Computed values

1. Te3SeO8 (001) [P-1]/BAs (110) [F-43m] interface: r2SCAN+rVV10 with HSE06 band edges VBM of Te3SeO8 relative to BAs -2.95 eV, CBM of Te3SeO8 relative to BAs -0.79 eV
2. crystalline Ir3Ni on amorphous HfO2 with 7 O/nm² between them: r²SCAN (remark: a learned potential made the glass; this method failed its lab check) effective metal work function 5.972 eV
3. antimonene/PtTe2 van der Waals heterostructure: r2SCAN+rVV10 with HSE06 band edges (remark: this method failed a lab check: barrier for holes) VBM of PtTe2 relative to antimonene 0.411 eV
4. CrN (100) [Fm-3m] deposited on GeO2 (110) [P4_2/mnm]: r2SCAN+rVV10 W_sep 1.34 J m-2, smallest cross-interface atomic separation 2.02 angstrom, interface dipole Δ -1.18 eV
5. SrO (100) [Fm-3m] deposited on BiInO3 (110) [Pna2_1]: r2SCAN+rVV10 W_sep 0.88 J m-2, smallest cross-interface atomic separation 2.19 angstrom, interface dipole Δ -1.04 eV
6. P-4m2 Si3Ge(112) [diamond structure (110)] on F-43m GaN(110): r2SCAN+rVV10 with HSE06 band edges VBM of Si3Ge relative to GaN 2.13 eV, CBM of Si3Ge relative to GaN -0.04 eV
7. SrPd2 (100) [Fd-3m]/RbAlF4 (001) [P4/mbm] Schottky contact: r2SCAN+rVV10 with HSE06 band edges (remark: this method failed a lab check: a barrier's change between two metals on one substrate) E_c − E_F at the interface 1.49 eV, E_F − E_v at the interface 8.17 eV
8. TiSi/Si (001) interface, with C segregated at the interface: r²SCAN γ_int 1.56 J m-2
9. GeSe monolayer/Nb2CS2 interface: r2SCAN+rVV10 unrelaxed work of separation W_sep 0.399 J m-2, interlayer distance 3.103 angstrom, work function Φ of the contact 5.798 eV, E_vac(with sheet) − E_vac(without sheet) -0.663 eV
10. interface of SrHfxTi1−xO3 (x = 0.5) with PbSnO3, (001) orientation, at the in-plane lattice constant of SrHf0.5Ti0.5O3: a dielectric-dependent hybrid+SOC (remark: this method failed a lab check: barrier for electrons) CBM of PbSnO3 relative to SrHf0.5Ti0.5O3 -0.969 eV
11. Cs2TeBr6 (100) [Fm-3m]/BaSrTi2O6 (110) [I4mm] [perovskite (100)] interface: r2SCAN+rVV10 with HSE06 band edges VBM of Cs2TeBr6 relative to BaSrTi2O6 2.24 eV, CBM of Cs2TeBr6 relative to BaSrTi2O6 1.37 eV
12. PdIn/diamond (110) interface: r2SCAN with HSE06 band edges (remark: this method failed its lab check) E_c − E_F at the interface 4.00 eV, E_F − E_v at the interface 1.29 eV
13. RhTeCl homobilayer: r2SCAN+rVV10 work of separation W_sep 0.293 J m-2, shear stiffness per unit area 20.6 GPa/nm, van der Waals gap (nucleus to nucleus) 3.055 angstrom
14. Zr/AlGaN2 (10-10) interface: r²SCAN γ_int -1.92 J m-2
15. LaOF (001) [P4/nmm] deposited on PtF4 (100) [Fdd2]: r2SCAN+rVV10 W_sep 1.52 J m-2, smallest cross-interface atomic separation 1.97 angstrom, interface dipole Δ -3.91 eV
16. AuPb3/CdZnTe2 (110) interface: r²SCAN γ_int 0.39 J m-2
17. Os/Cd2SeTe (001) interface: r²SCAN γ_int 1.91 J m-2
18. Ag2SO4 (011) [Fddd]/CdTe (110) [F-43m] interface: r2SCAN+rVV10 with HSE06 band edges VBM of Ag2SO4 relative to CdTe -0.81 eV, CBM of Ag2SO4 relative to CdTe 1.06 eV
19. RhGe/3C-SiC (001) interface: r²SCAN γ_int 1.33 J m-2
20. YNi2 (100) [Fd-3m] deposited on K2Se3 (010) [Cmc2_1]: r2SCAN+rVV10 (remark: this method failed a lab check: work of separation) W_sep 2.74 J m-2
21. GeH on MgPSe3: r2SCAN+rVV10 interlayer binding energy 8.05 meV/Å², interlayer distance 2.779 angstrom, interface dipole Δ 0.037 eV
22. AlAs (110) [F-43m]/SrZn2As2 (10-11) [P-3m1] interface: r2SCAN+rVV10 with HSE06 band edges VBM of AlAs relative to SrZn2As2 -0.75 eV, CBM of AlAs relative to SrZn2As2 0.14 eV
23. W (110) [Im-3m] deposited on ZnSnSb2 (110) [I-42d]: r2SCAN+rVV10 (remark: this method failed a lab check: work of separation) W_sep 2.48 J m-2
24. I4/mcm Nb5Si3(100) on Ia-3 In2O3(100): r2SCAN+rVV10 with HSE06 band edges (remark: this method failed a lab check: a barrier's change between two metals on one substrate) E_c − E_F at the interface -0.29 eV, E_F − E_v at the interface 2.89 eV